Simulation summary

formula, case, method, remark, result
bare W(110) slab, "HfCl4 adsorbed on a full inhibitor layer of dichlorodimethylsilane (bound by SiMe2Cl2 → SiC2H6* + 2 Cl*; 2.0 per nm²), less one molecule per cell,, 1.48 nm² of surface per supercell", transition-state theory on r2SCAN+rVV10, "not checked against measurements; the inhibitors move aside, over an unknown barrier; with estimated vibrations", "k_B T² d ln k_des/dT for molecular desorption at 250 °C 2.87 eV; log10 of the frequency factor for molecular desorption in s⁻¹ at 250 °C 18.3; log10[k_des,mol (s⁻¹)] at 150 °C -15.9; log10[k_des,mol (s⁻¹)] at 250 °C -9.4; log10[k_des,mol (s⁻¹)] at 350 °C -4.9"
methylated a-SiO2 (SiOCH model) with 2.8 Si-CH3 and 1.4 OH per nm², "dichlorobis(cyclopentadienyl)hafnium adsorbed, 1.45 nm² of surface per supercell", transition-state theory on r2SCAN+rVV10, not checked against measurements; one patch of a glass that a learned potential made; the slab may have a lower form, "k_B T² d ln k_des/dT for molecular desorption at 250 °C 0.79 eV; log10 of the frequency factor for molecular desorption in s⁻¹ at 250 °C 18.3; log10[k_des,mol (s⁻¹)] at 150 °C 8.9; log10[k_des,mol (s⁻¹)] at 250 °C 10.7; log10[k_des,mol (s⁻¹)] at 350 °C 11.9; log10[k_des,mol (s⁻¹)] at 450 °C 12.8"
a-Al2O3 (7.2 OH/nm²), "tetrakis(dimethylamido)zirconium adsorbed, 1.11 nm² of surface per supercell", transition-state theory on r2SCAN+rVV10, not checked against measurements; crowded by its periodic images; includes a surface proton's move; one patch of a glass that a learned potential made; the slab has a lower form, "k_B T² d ln k_des/dT for molecular desorption at 250 °C 2.04 eV; log10 of the frequency factor for molecular desorption in s⁻¹ at 250 °C 23.9; log10[k_des,mol (s⁻¹)] at 150 °C -0.5; log10[k_des,mol (s⁻¹)] at 250 °C 4.2; log10[k_des,mol (s⁻¹)] at 350 °C 7.3; log10[k_des,mol (s⁻¹)] at 450 °C 9.6"
amorphous Si3N4 with 4.3 NH2 and 4.3 NH per nm², "WOCl4 adsorbed, 1.16 nm² cell", transition-state theory on HSE06-D3(BJ)//r2SCAN+rVV10, not checked against measurements; includes a surface proton's move; one patch of a glass that a learned potential made; the slab has a lower form, "k_B T² d ln k_des/dT for molecular desorption at 250 °C 2.19 eV; log10[k_des,mol (s⁻¹)] at 150 °C -7.6; log10[k_des,mol (s⁻¹)] at 250 °C -2.6; log10[k_des,mol (s⁻¹)] at 350 °C 0.8; log10[k_des,mol (s⁻¹)] at 450 °C 3.2"
bare Ru(0001) slab, "(cyclopentadienyl)tris(dimethylamido)hafnium adsorbed on a full inhibitor layer of 1,2,4-triazole (bound by triazole → C2H3N3*; 3.8 per nm²), less one molecule per cell,, 1.57 nm² of surface per supercell", transition-state theory on rev-vdW-DF2//r2SCAN+rVV10, not checked against measurements; with estimated vibrations, "k_B T² d ln k_des/dT for molecular desorption at 250 °C 0.93 eV; log10[k_des,mol (s⁻¹)] at 150 °C 8.0; log10[k_des,mol (s⁻¹)] at 250 °C 10.1; log10[k_des,mol (s⁻¹)] at 350 °C 11.6"
bare (100) face of TiN, "trimethoxy(propyl)silane adsorbed, 1.16 nm² of surface per supercell", transition-state theory on optB88-vdW//r2SCAN+rVV10, not checked against measurements; crowded by its periodic images, "k_B T² d ln k_des/dT for molecular desorption at 250 °C 2.05 eV; log10[k_des,mol (s⁻¹)] at 150 °C -1.9; log10[k_des,mol (s⁻¹)] at 250 °C 2.7; log10[k_des,mol (s⁻¹)] at 350 °C 5.9; log10[k_des,mol (s⁻¹)] at 450 °C 8.2"
a-HfO2 (6.7 OH/nm²), "(benzene)(1,3-cyclohexadiene)ruthenium adsorbed, 1.19 nm² of surface per supercell", transition-state theory on r2SCAN+rVV10, not checked against measurements; one patch of a glass that a learned potential made, "k_B T² d ln k_des/dT for molecular desorption at 250 °C 1.12 eV; log10 of the frequency factor for molecular desorption in s⁻¹ at 250 °C 17.7; log10[k_des,mol (s⁻¹)] at 150 °C 4.3; log10[k_des,mol (s⁻¹)] at 250 °C 6.9; log10[k_des,mol (s⁻¹)] at 350 °C 8.6; log10[k_des,mol (s⁻¹)] at 450 °C 9.8"